DFT results

a-InGaZnO₄ at a low density of 5.53 g/cm³, H atom (neighbours Zn at 1.75 Å (which has 2 O), Zn at 1.77 Å (3 O); nearest O at 2.61 and 2.91 Å) at an O vacancy holding two H (charge +1; as two H on metals; the missing O was bonded to 1 Ga and 2 Zn; nearest metals Zn at 1.8 Å, Ga at 2.2 Å, Zn at 2.5 Å, Zn at 3.3 Å and Ga at 3.7 Å) by LAK on r²SCAN geometries (remark: a learned potential made the glass; the structure isn't a minimum in HSE06; this form is never the stable one in HSE06) -> isotropic ¹H HFCC 428 MHz, principal hyperfine parameter A_ii of ¹H (smallest in magnitude) 428 MHz, principal value of A(¹H) with the second-largest magnitude 428 MHz, ¹H A-tensor principal value (largest by absolute value) 429 MHz